Task: estimate the r2SCAN+rVV10 result for a (010)-oriented surface of C5H10N7NaO2 (P-1, no. 2) (terminated by H (out of CH) over CN, H, half a layer of N, C, CH, H, N, H, C, C (out of CH) and H).
Answer: out-of-plane displacement of outer hydrogen atoms (positive away from the slab centre) 0.04 Å